Computed values

Within LAK on r2SCAN geometries, the O atom (of those within 4 Å) whose 1s level changes most at an O vacancy (charge 0) in amorphous In-Ga oxide (In:Ga = 1:5) (remark: such values missed their lab check; a learned potential made the glass; some sites include a lasting rearrangement of the glass) is found to have an unsigned ¹⁷O QCC (C_Q), avg. of 32 sites of 4.76 MHz, a lowest absolute value of C_Q(¹⁷O) across 32 sites of 2.74 MHz, a maximum magnitude of the ¹⁷O quadrupolar coupling constant C_Q over 32 sites of 6.03 MHz, a SD (1σ) of abs(C_Q) for ¹⁷O over 32 sites of 0.85 MHz, a mean absolute value of C_Q(O-17) over the 4 sites bonded to 2 Ga of 4.81 MHz and a mean absolute value of C_Q(O-17) over the 15 sites bonded to 3 Ga of 5.09 MHz.